Bi2Sb2TeSe5, sheet
functional: revPBE+D3(BJ)
remark: doubtful: it includes the strain energy of another functional's geometry
formation enthalpy: -0.2 eV per atom